Simulation summary

Calculations on CoNi8 in I4/mmm, No. 139 with HISS yield a net spin moment of 0.9 Bohr magnetons per atom.